derived from a search for surface states (r2SCAN+rVV10) gives tetragonal Mg2SnSiAs4 (space group I-4) (remark: may differ on a face or cut of like energy) a share of the crystal's semilocal gap that the face keeps of 65 %.
derived from a search for surface states (r2SCAN) predicts that zinc silicate-III (remark: may differ on a face or cut of like energy) has a share of the crystal's semilocal gap that the face keeps of 89 %.
derived from a search for surface states (r2SCAN) predicts that zinc-blende GeSi (space group F-43m) (remark: may differ on a face or cut of like energy) has a share of the crystal's semilocal gap that the face keeps of 18 %.
derived from a search for surface states (r2SCAN) gives monoclinic Ba2UO5 (space group C2/c) (remark: may differ on a face or cut of like energy) a share of the crystal's semilocal gap that the face keeps of 97 %.
derived from a search for surface states (r2SCAN) predicts that orthorhombic calcium azide (space group Fddd) has a share of the crystal's semilocal gap that the face keeps of 95 %.
derived from a search for surface states (r2SCAN) predicts that orthorhombic Ge2N3H (space group Cmc21) has a share of the crystal's semilocal gap that the face keeps of 84 %.
derived from a search for surface states (r2SCAN+rVV10) gives tetragonal Ga2SbP (space group I-42d) (remark: may differ on a face or cut of like energy) a share of the crystal's semilocal gap that the face keeps of 74 %.
derived from a search for surface states (r2SCAN) predicts that β-gallium oxide has a share of the crystal's semilocal gap that the face keeps of 98 %.
derived from a search for surface states (r2SCAN+rVV10) gives CaAl2Si2-type BaCd2As2 (space group P-3m1) a share of the crystal's semilocal gap that the face keeps of 100 %.
derived from a search for surface states (r2SCAN) gives orthorhombic Sr4In6O13 (space group Iba2) (remark: may differ on a face or cut of like energy) a share of the crystal's semilocal gap that the face keeps of 92 %.
derived from a search for surface states (r2SCAN) predicts that tetragonal Zn2InPN4 (space group I-4) (remark: may differ on a face or cut of like energy) has a share of the crystal's semilocal gap that the face keeps of 46 %.
derived from a search for surface states (r2SCAN+rVV10) predicts that tetragonal AgMg2InTe4 (space group I-42m) (remark: may differ on a face or cut of like energy) has a share of the crystal's semilocal gap that the face keeps of 95 %.
derived from a search for surface states (r2SCAN+rVV10) predicts that tetragonal DyAgTe2 (space group P-421m) (remark: 4f levels left out) has a share of the crystal's semilocal gap that the face keeps of 100 %.
derived from a search for surface states (r2SCAN) gives triclinic calcium pyrovanadate (space group P-1) (remark: may differ on a face or cut of like energy) a share of the crystal's semilocal gap that the face keeps of 91 %.
derived from a search for surface states (r2SCAN+rVV10) gives alpha-cadmium diphosphide a share of the crystal's semilocal gap that the face keeps of 100 %.
derived from a search for surface states (r2SCAN) gives wurtzite boron phosphide a share of the crystal's semilocal gap that the face keeps of 39 %.
derived from a search for surface states (r2SCAN) gives ZnIn2SnP4 (space group I-42m) (remark: may differ on a face or cut of like energy) a share of the crystal's semilocal gap that the face keeps of 81 %.
derived from a search for surface states (r2SCAN) gives langasite-type Ca3Al3NbSi2O14 a share of the crystal's semilocal gap that the face keeps of 75 %.
derived from a search for surface states (r2SCAN) predicts that orthorhombic Ag2CdGeS4 (space group Pmn21) (remark: may differ on a face or cut of like energy) has a share of the crystal's semilocal gap that the face keeps of 100 %.
derived from a search for surface states (r2SCAN) predicts that orthorhombic lanthanum indate (space group Pnma) (remark: may differ on a face or cut of like energy) has a share of the crystal's semilocal gap that the face keeps of 79 %.
derived from a search for surface states (r2SCAN) gives ilmenite-type zinc metastannate a share of the crystal's semilocal gap that the face keeps of 100 %.
derived from a search for surface states (r2SCAN) predicts that cubic GaAl3As4 (space group P-43m) has a share of the crystal's semilocal gap that the face keeps of 88 %.
derived from a search for surface states (r2SCAN) predicts that tetragonal Mg2GaPN4 (space group I-4) has a share of the crystal's semilocal gap that the face keeps of 47 %.
derived from a search for surface states (r2SCAN) gives cubic bismuth platinate (space group Fd-3m) (remark: may differ on a face or cut of like energy) a share of the crystal's semilocal gap that the face keeps of 0.00 %.